DFT results

## Ce-doped In2O3 (Ia-3, 9.5×10²⁰ cm⁻³, 3.12% of In sites substituted), periodic neutral doping, 6 O neighbour shell, cell fixed at the r2SCAN lattice of the undoped host, site symmetry 2
r2SCAN meta-GGA results
remark: not checked against measurements; another form is close in energy, and other methods may prefer it
mean nearest-neighbor distance of Ce: 2.288 Å
shortest nearest-neighbor distance of Ce: 2.219 Å
longest nearest-neighbor distance of Ce: 2.347 Å
displacement of Ce from the lattice site: 0.03 Å
magnetic moment per dopant: 0.48 μB
mean nearest-neighbor distance of the replaced atom in the undoped host: 2.189 Å